First-principles data

Q: What does r²SCAN+rVV10 give for a (101)-oriented surface of ThCr2Si2-type BaNi₂As₂ (spin polarization neglected)?
A: The surface energy γ is 0.92 J/m².

Q: What does r²SCAN+rVV10 give for a (211)-oriented surface of A15 Ta₃Sb?
A: The surface energy γ is 2.36 J/m².

Task: estimate the DFT (r2SCAN) result for a (100)-oriented surface of NaNdTi₂O₆ (No. 31).
Answer: surface energy γ 1.25 J/m²

Q: What does DFT (r2SCAN) give for a (120)-oriented surface of BaNiN (No. 57)?
A: The surface energy γ is 0.84 J/m².

Q: What does r²SCAN+rVV10 give for the (001) surface of Y2IrAu2 (I4/mmm)?
A: The surface energy γ is 1.47 J/m².

Q: What does DFT (r2SCAN) give for the (21-30) surface of Ir5Ga (P63/mcm)?
A: The surface energy γ is 2.25 J/m².

Task: estimate the DFT (r2SCAN) result for a (201)-oriented surface of Hf₄CS (No. 62).
Answer: surface energy γ 1.67 J/m²

Task: estimate the r²SCAN+rVV10 result for a (101̄0)-oriented surface of AgAlSeS (No. 156) (remark: may be polar).
Answer: surface energy γ 0.59 J/m²